Calculated properties

a free-standing (011) film of 8 cation layers cut from monoclinic (P21/c) ZrO2 (with 2 × (O replaced by 2 F) on each face per 38 Å² cell) was studied in r2SCAN+rVV10 (remark: not checked against measurements; the k-mesh can miss a band edge), where its depth of the bulk conduction band minimum below the mean vacuum level of the two faces equals 5.42 eV.
Within one-shot HSE06 on r2SCAN+rVV10 orbitals and geometries, a freestanding HfO2 membrane with (001) faces and 8 cation layers, derived from the monoclinic P21/c polymorph (2 H2O adsorbed on each surface per 26 Å² cell) (remark: not checked against measurements; sensitive to the arrangement of H; the k-mesh can miss a band edge) is found to have a depth of the bulk conduction band minimum below the mean vacuum level of the two faces of 1.27 eV.